DFT results

Crystal & Symmetry & Functional & Result \\
\hline
BaMn₃(CO₃)₄ & R32, no. 155 & r2SCAN+U & net spin moment 0.00 Bohr magnetons per atom \\
Sr2CrTiO6 & C2/m & r2SCAN+U shifted to the HSE06 gap & linear absorption coefficient (direct transitions, 589 nm) 2.3 per μm; η_max of an ideal 0.5 μm thick solar cell (direct transitions only) 27.7 % \\